Simulation summary

With r²SCAN ΔSCF on r²SCAN+rVV10 geometries, we obtain for a surface Hf atom (bonded to 6 O, and to F of the adsorbate; 1.7 Å below the adsorbate-free surface's top heavy atom; Hf-O 2.12 to 2.26 Å, Hf-adsorbate F 1.97 Å; one of 2 alike) beside reacted NF3 (split into FN (on O) and 2 × F (on Hf)) on hydroxylated monoclinic HfO2(-111), with 2.3 terminal OH and 2.3 bridging OH per nm² (coverage 0.76 per nm²) (remark: its lab check passed, but had no case like this; other products may be lower; less sure for a transition metal in a compound) a core-level Hf 4f7/2 binding-energy shift (relative to the substrate's own line) of 0.04 eV, an initial-state part of the Hf 4f7/2 shift (relative to the substrate's own line) of -0.17 eV and a final-state (screening) part of the Hf 4f7/2 shift (relative to the substrate's own line) of 0.21 eV.

Calculations on a Hf atom (in Cl3H2HfO2Y; bonded to O and 3 Cl) of the adsorbed product of the step Y-O-H* + HfCl4 → Y-O-HfCl3* + HCl (earlier: YCp3 binds at O-H and loses Cp as CpH, then H2O replaces the grafted group's Cp with OH, releasing CpH (twice)) on (101)-oriented α-cristobalite SiO$_2$ with a single-silanol surface concentration of 4.9 × 10¹⁴ cm⁻² (surface coverage 0.61 nm⁻²) with PBEsol ΔSCF on r²SCAN+rVV10 geometries (remark: not checked against measurements; one OH had gained or lost an atom beforehand, which the equation doesn't show; the product may have lower forms; less sure for a transition metal in a compound) yield a core-level Hf 4f7/2 binding-energy shift (relative to Hf bonded to 4 Cl in gaseous HfCl4) of -1.40 eV.